| Crystal | Symmetry | Theory | Computed minimum direct band gap [eV] |
|---|---|---|---|
| chalcopyrite CuBSe2 | I-42d | PBEsol | 1.356 |